Computed values

The reaction Si-O + H2O → Si-OH + H-O of one molecule with one Si-O bond in amorphous CaMgSi2O6 (at one 1.7 Å bond picked for a low transition state, with the attacked Si bonded to 5 O, and the leaving O to 2 Si at an angle of 126° to the bond, with the molecule beside it, before it reacts) was studied in r2SCAN+rVV10 (remark: a learned potential made the glass; other bonds change too), where its interatomic distance from the attacked Si center to the leaving-group O equals 1.74 angstrom, its d(Si–O) between the attacked atom and the O from the molecule equals 3.13 angstrom, its O(molecule)–H(transferred) distance equals 1.03 angstrom and its O···H distance (leaving atom to transferred atom) equals 1.39 angstrom.
the Rh2Si-terminated MnP-type RhSi(101) / 7 atomic planes of Ta-terminated rock-salt TaN(111) / Rh2Si-terminated MnP-type RhSi(101) junction (layers given from bottom to top, coincidence supercell of 4:12:4 surface cells, strain ≤ 3.1%, close-packed directions rotated by 11° then 11° from one crystal to the next, both leads in the same orientation) was studied in LAK + Landauer transport (remark: the same calculation in r2SCAN missed its lab check on sharp joins of pure metals; an idealized interface; a layer is distorted or partly rebuilt; sensitive to the cell, as the crystal has few channels), where its specific resistance (resistance × area) equals 23.3 fΩ m², its mean electron reflection probability equals 81.2 % and its G/A (Landauer) equals 0.03490 ×10¹⁵ S/m².
interstitial H in amorphous In-Ga-Zn oxide (In:Ga:Zn = 3:2:1) (mean over samples) was studied in HSE06 (remark: a learned potential made the glass; not checked against measurements; the RPA puts such levels lower in energy; some of its traps are shallow in r2SCAN, and may ionise in a larger cell), where its E_c − E(+1/-1), lowest-energy site for each charge state equals -0.61 eV.
Within r2SCAN+rVV10, a short-circuited IrAl/BaTiO3/IrAl (001) heterostructure with Ir-terminated IrAl and with BaTiO3 in the tetragonal P4mm phase (16 cation planes thick, ending in TiO2 below and BaO above, CsCl-type IrAl strained to fit the film, abrupt single-domain model, polarized away from the top interface, at the interface that the polarization points away from) (remark: not checked against measurements; the electrode is strained by up to 6.2%) is found to have an interface distance d from the film's terminal cations to the electrode's first atomic layer of 2.66 angstrom, a first-layer buckling of the electrode of 0.25 angstrom, a net Bader charge on the half of the electrode adjacent to the interface of 0.09 e/nm², a mean O Bader charge (outermost O sites of the film) of -1.20 e and a greatest out-of-plane protrusion of the film's O atoms past its interfacial cation layer of 0.46 angstrom.
A Zn atom (bonded to 4 O; 3.38 Å from the defect) at interstitial H (charge +1; as a hydroxyl; nearest metals Zn at 2.3 Å, Zn at 2.5 Å, In at 2.7 Å, Ga at 2.9 Å and Ga at 3.0 Å) in amorphous phase of In-Ga-Zn-O with 2:2:1 cation stoichiometry was studied in HSE06 on r2SCAN geometries (remark: such values missed their lab check; a learned potential made the glass; includes a lasting rearrangement of the glass), where its C_Q (e²qQ/h) of ⁶⁷Zn equals 17.9 MHz.
A full inhibitor layer of bis(dimethylamino)dimethylsilane (bound by SiMe2(NMe2)2 → SiC4H12N* + C2H6N*) on bare C54-TiSi2(001) (1.57 nm² cell, 1.3 molecules per nm²) was studied in optB88-vdW//r2SCAN+rVV10 (remark: r2SCAN+rVV10 missed its lab check on layers' densities and losses; the slab has a lower form), where its reaction energy per molecule, averaged over the layer equals -2.20 eV and its reaction energy for re-adsorption of the most weakly bound molecule equals -2.27 eV.
Within HSE06 ΔSCF on r2SCAN geometries, a Ga atom (with a share of the trapped electrons; neighbours O at 1.92, 1.96, 2.03 and 2.18 Å; nearest metal Ga at 2.48 Å; 4.47 Å from the defect) at interstitial H (charge -1; as a hydroxyl; nearest metals Ga at 2.4 Å, Ga at 2.4 Å, In at 2.5 Å, In at 2.6 Å and Ga at 3.0 Å) in amorphous In-Ga mixed oxide with a molar In-to-Ga ratio of 1:5 (remark: not checked against measurements; a learned potential made the glass; metals trap two of the electrons, and in HSE06 such forms are almost never as stable as charge +1; without the cell's charged background, about 0.2 eV higher per unit of positive charge) is found to have a XPS chemical shift ΔE_b of the Ga 2p level relative to its mean in the defect-free film of -0.34 eV.
Within r2SCAN+rVV10, a 5-atom Ir cluster on bare MgO(100) (lowest flat-lying form) (remark: the program warned about an electronic state; the flat form isn't level) is found to have a d_min(Ir-Ir) in the cluster of 2.29 angstrom, a shortest distance to a surface O atom of 1.94 angstrom, a sum of the Bader charges of the cluster atoms of -0.48 e, a Hirshfeld-partitioned net spin moment on the supported cluster of 3.1 Bohr magnetons and an adhesion energy relative to the free cluster frozen in its supported geometry (positive = bound) of 3.31 eV.
the gas-phase reaction Mo2O2F8 → 2 MoOF4 was studied in r2SCAN-D4//PBE0-D3(BJ) (remark: not checked against measurements), where its dissociation enthalpy (T = 298 K) equals 53.6 kJ mol⁻¹.
intermetallic SrHg2Sn2 (#12) (r2SCAN-relaxed structure, b < c < a) was studied in HSE06 + Boltzmann transport with a constant mean free path (remark: the same calculation in r2SCAN missed its lab check; a component's sign depends on the scattering that is assumed), where its ordinary Hall coefficient R_0 in the weak-field limit at 295 K, averaged over directions (negative for electron-like carriers) equals -1.38 ×10⁻¹⁰ m³/C.
the aqueous cleavage of the Ge-Ge bond of GeH2(GeH3)-GeH3 (a cluster model of germanium) by HF2⁻ (3 further explicit waters, etchant at 1 mol/L, direct path with no adduct) was studied in r2SCAN-D4/SMD//B3LYP-D4 (remark: this method missed its lab check), where its ΔG(separated reactants → reactant complex) at 25 °C equals 28.5 kJ mol⁻¹, its Gibbs energy of the transition state relative to the separated reactants (Ge-F forms, Ge-Ge breaks and H transfer, 25 °C) equals 145.4 kJ/mol and its relative free energy of the product complex (PC) at 25 °C, with the sum of the isolated reactants set to zero equals 42.2 kJ mol⁻¹.
Within rev-vdW-DF2, a 3-atom Ir nanocluster on a bare rutile TiO2(110) support (lowest-energy structure found, unreacted with the surface) (remark: the same calculation in r2SCAN+rVV10 missed its lab check; depends on the slab's thickness) is found to have an average adatom–adatom binding energy per atom of the cluster, isolated-adatom reference (positive = attractive) of 1.79 eV, a detachment energy of one atom to an isolated adatom of 2.69 eV, an energy per atom above the bulk-metal reference of 3.10 eV and a binding energy per atom relative to free atoms (positive = bound) of 4.61 eV.
The reaction O-H* + GeCl4 → O-GeCl3* + HCl on a-Al2O3 with an OH site density of 7.2 sites/nm² (A = 1.11 nm², P = 10 Pa) was studied in transition-state theory on ωB97M-V//r2SCAN+rVV10 (remark: not checked against measurements; one patch of a glass that a learned potential made; the slab has a lower form), where its Arrhenius desorption energy E_des of the gaseous product, T = 250 °C equals 0.32 eV and its base-10 logarithm of the product desorption rate constant in s⁻¹ at 250 °C equals 11.4.
Within LDA on r2SCAN geometries, the (10-10) inversion domain boundary with the IDB* structure in zinc oxide (#186) (remark: not checked against measurements) is found to have a fault energy per unit area of 189 mJ/m².
An O atom (bonded to 3 Ga; 3.54 Å from the defect) at interstitial H (charge -1; as H on metal; nearest metals Ga at 1.6 Å, Ga at 1.7 Å, Ga at 2.5 Å, Ga at 2.6 Å and Ga at 3.2 Å) in glassy Ga2O3 was studied in HSE06 on r2SCAN geometries (remark: such values missed their lab check; a learned potential made the glass; usually not the lowest form at this charge), where its ¹⁷O quadrupole coupling C_Q (eQV_zz/h) equals 5.43 MHz.
Within LDA, wurtzite-type AlN with zinc substituted on 12.5% and hafnium on 12.5% of the cation sites (zero stress, one Al36Zn6Hf6N48 SQS supercell, best unconstrained minimum-energy path found for switching 48 f.u.) (remark: not checked against measurements) is found to have a polarisation switching barrier of 70.3 meV per formula unit.
Within ωB97M-V//r2SCAN+rVV10, the etch step (*Si)GeI3 + I2(g) → *SiI + GeI4(g) (I2 breaking the last Ge-Si back bond) on Si(111) with a full layer of H, one on each top Si atom (lateral cell area of 1.15 nm²) (remark: not checked against measurements; crowded by its periodic images) is found to have a binding energy of the reactant on the surface before reaction (negative if bound) of -0.54 eV.
Within harmonic transition-state theory on r2SCAN+rVV10//rev-vdW-DF2, the reaction Ta(C2H5)Cl4* + H* → TaCl4* + C2H6* on Al-terminated Al3Ta(110) (remark: the same calculation in rev-vdW-DF2 missed its lab check on barriers; the program warned about an electronic state) is found to have a common logarithm of the rate constant of the back reaction in s⁻¹ per site, at 300 °C and unit coverages of -4.3.
Within PBEsol (partly with r2SCAN force constants) + T-matrix and Boltzmann transport, a nitrogen-for-oxygen substitution in indium gallium zinc oxide (#160) (direction-averaged, ordered crystal model, O site in a 3 Ga/1 Zn coordination shell, defect charge q = -1, N_def = 1×10^20 cm^-3, phonon-electron scattering omitted) (remark: the same calculation in r2SCAN missed its lab check on dopants that give free carriers; the defect's scattering is probably a little low; the real, disordered material conducts heat much less well) is found to have a lattice thermal conductivity (T = 300 K, boundary mean free path Λ_b = 20 nm) of 5.29 W/m·K, a lattice thermal conductivity (T = 300 K, boundary mean free path Λ_b = 100 nm) of 9.43 W/m·K and a lattice thermal conductivity (T = 300 K, boundary mean free path Λ_b = 1000 nm) of 16.0 W/m·K.
an isolated pair of neutral N and In atoms (lowest electronic state found, relative to the separate atoms) was studied in scalar-relativistic PBE0 (remark: not checked against measurements), where its interatomic potential energy U(r) at r = 1 Å equals 52.23 eV, its interatomic potential energy U(r) at r = 1.1 Å equals 32.42 eV, its interatomic potential energy U(r) at r = 1.2 Å equals 19.76 eV, its interatomic potential energy U(r) at r = 1.3 Å equals 11.62 eV, its interatomic potential energy U(r) at r = 1.4 Å equals 6.456 eV and its interatomic potential energy U(r) at r = 1.5 Å equals 3.265 eV.
Within r2SCAN+rVV10, OH adsorbed at the a-SiO2 surface with an F density of 4.1 per nm² (associative (non-dissociative) adsorption at 0.69 nm⁻²) (remark: one small patch, and a learned potential made the glass; the surface is metastable, as it has a lower form) is found to have a deformation energy of the substrate of 0.92 eV, a distortion energy of the adsorbate, E_dist,ads of 0.00 eV, an interaction energy between the distorted adsorbate and distorted surface of -1.43 eV, a ΔE_c,nl on adsorption (nonlocal dispersion term) of -0.13 eV, a ΔZPE of adsorption of 0.14 eV and a highest harmonic vibrational frequency of the adsorbate of 3691 1/cm.
Within scalar-relativistic r2SCAN, a neutral Cr atom interacting with a neutral Mo atom in vacuum (lowest state identified, negative values mean the molybdenum end is negative) is found to have a permanent dipole moment (PDM) at R = 1.2 Å of -0.46 D, a permanent dipole moment (PDM) at R = 1.3 Å of -0.22 D, a permanent dipole moment (PDM) at R = 1.4 Å of -0.10 D, a permanent dipole moment (PDM) at R = 1.5 Å of 0.01 D, a permanent dipole moment (PDM) at R = 1.6 Å of 0.04 D and a permanent dipole moment (PDM) at R = 1.8 Å of -0.03 D.
Cobalt at an interstitial site in monoclinic hafnium oxide (net magnetization 2 μB (q = +3), 1 μB (q = +2)) was studied in r2SCAN (remark: such values missed their lab check), where its E(q = +3, R_eq of q = +2) − E(q = +3, R_eq of q = +3) equals 0.76 eV, its Huang–Rhys factor on the q = +3 potential energy surface, starting from the q = +2 structure equals 17, its effective phonon energy ħΩ in charge state +3, along the +3/+2 configuration coordinate equals 36 meV, its E(q = +2, R_eq of q = +3) − E(q = +2, R_eq of q = +2) equals 0.79 eV, its Huang–Rhys factor on the q = +2 potential energy surface, starting from the q = +3 structure equals 17 and its effective phonon energy ħΩ in charge state +2, along the +3/+2 configuration coordinate equals 36 meV.
the gas-phase ion-pair formation e⁻ + PtBr2 → PtBr⁺ + Br⁻ + e⁻ was studied in ωB97M-V//ωB97X-D3(BJ) (remark: not checked against measurements), where its thermochemical threshold at 0 K equals 8.86 eV.
Within HSE06, tungsten at an interstitial site in cubic indium oxide (remark: this charge state isn't settled) is found to have a shortest W–O separation, defect charge +6 of 1.86 angstrom, a shortest W–O separation, defect charge +5 of 1.90 angstrom, a shortest W–O separation, defect charge +4 of 1.85 angstrom and a shortest W–O separation, defect charge +3 of 1.95 angstrom.
Within optB88-vdW//rev-vdW-DF2, *CH3F → *CH3 + *F on the Ni/Si-terminated NiSi(111) facet (remark: the same calculation in rev-vdW-DF2 missed its lab check; a structure isn't fully relaxed) is found to have a forward barrier E_a,fwd, referenced to the adsorbed reactant of 0.39 eV and an apparent activation energy relative to the gas-phase reactant of 0.10 eV.
wurtzite-type AlN with beryllium substituted on 12.5% and tin on 12.5% of the cation sites (fully relaxed Al36Be6Sn6N48 supercell, one special quasi-random structure) was studied in r2SCAN+rVV10 (remark: not checked against measurements), where its unit-cell edge length a equals 3.125 angstrom and its c-axis lattice constant equals 5.004 angstrom.
Within PBEsol, polar orthorhombic (Pca21) HfO2 with Zr on 25% of the cation sites, with the dopants filling adjacent cation planes in turn, normal to the polar phase's a axis (stress-free, Hf24Zr8O64 cell, single domain, axis 1 the long one and 3 along the polarization as counted from fluorite) (remark: not checked against measurements) is found to have a stress-form piezoelectric constant (e33) of -1.39 C/m², a stress-form piezoelectric constant (e31) of -1.53 C/m², a stress-form piezoelectric constant (e32) of -1.50 C/m², a stress-form piezoelectric constant (e15) of -0.23 C/m² and a stress-form piezoelectric constant (e24) of 0.71 C/m².
The reaction N-H* + SiH3(NSi2H6) → N-SiH3* + disilazane on a-Si3N4 with 4.3 NH2/nm² and 4.3 NH/nm² (lateral cell area: 1.16 nm²) was studied in ωB97M-V//r2SCAN+rVV10 (remark: not checked against measurements; its edge-sharing tetrahedra may be unusually reactive; one patch of a glass that a learned potential made; the slab has a lower form), where its reaction energy from the separated reactants to the adsorbed products equals -0.82 eV, its energy of the separated products relative to the separated reactants equals -0.28 eV and its desorption energy of the gaseous by-product equals 0.54 eV.
Within DD-PBE0, O_i in a-Ga-Zn-O (Ga:Zn = 2:1) (relative to (1/2)O2 with E_F at the CB minimum, site whose relaxed q = 0 state is a peroxy group, bonds in Å: first O to Ga 1.89 and Zn 2.22, second O to Ga 1.86 and Zn 2.05) (remark: a learned potential made the glass; not checked against measurements, and a related check on crystals missed; a single hole may be bound too weakly; one site in one model) is found to have a charged-state formation energy (q = -1) of -0.80 eV.
Within PBE0-D3(BJ), the gas-phase reaction SbH2 → SbH + H is found to have a Sb-H bond length to the leaving ligand in the reactant of 1.712 angstrom, a sum of Wiberg-Mayer bond orders to the leaving ligand of 0.99, an inverse compliance constant of the breaking bond of 225 N/m, a sum of Bader atomic charges over the leaving ligand in the reactant of -0.33 e and a ΔE_elec for dissociation into unrelaxed fragments of 268 kJ mol⁻¹.
Within r2SCAN-D4//ωB97X-D3(BJ), the dissociation of In(O)H into InH and O in the gas phase (remark: not checked against measurements) is found to have a BDE(0 K) of 3.59 eV.